Simulation summary

H-terminated Ge(111) (one H per surface Ge atom), etch step (*Ge)3GeCl + Cl2(g) → (*Ge)2GeCl2 + *GeCl (Cl2 breaking the Ge-Ge back bond), 1.25 nm² cell by rev-vdW-DF2//r2SCAN+rVV10 (remark: not checked against measurements) -> adsorption energy ΔE_ads of the unreacted species (more negative = more strongly bound) -0.29 eV
β-Si3N4(0001) with 6.0 NH2 and 6.0 NH per nm², reaction N-H* + Si(NCO)4 → N-Si(NCO)3* + HNCO (first ligand exchange), 1.50 nm² cell by RPBE//r2SCAN+rVV10 (remark: not checked against measurements) -> binding energy of the reactant to the surface (negative if bound) 1.00 eV, overall reaction energy ΔE (isolated reactants → isolated products) 0.34 eV, reaction energy from isolated reactants to adsorbed products (before desorption) 0.50 eV, ΔE_des (gaseous product) -0.17 eV
amorphous SiO₂ surface with 4.1 fluorine atoms per square nanometer, etch step (*O)2SiF2 + CHF3(g) → (*O)SiF3 + *OCHF2 (CHF3 breaking the Si-O back bond; once the site has reacted with 1 HF), at the Si that starts bonded to F at 1.56, F at 1.57, O at 1.60 and O at 1.60 Å, whose 1.60 Å bond breaks, 1.45 nm² cell by HSE06-D3(BJ)//r2SCAN+rVV10 with a CCSD(T) cluster correction (remark: not checked against measurements; one patch of a glass that a learned potential made; one site of one small amorphous model; the surface is metastable, as it has a lower form) -> adsorption energy ΔE_ads of the unreacted species (more negative = more strongly bound) -0.29 eV, energy change on forming the product from the separated reactants -0.32 eV
a-HfO₂ slab with a surface OH concentration of 6.7 per nm², reaction O-H* + AlMe2Cl → O-AlMeCl* + CH4 (first ligand exchange), 1.19 nm² cell by RPBE//r2SCAN+rVV10 (remark: not checked against measurements; includes a rearrangement of the surface; one patch of a glass that a learned potential made; other bonds change too) -> binding energy of the reactant to the surface (negative if bound) -1.23 eV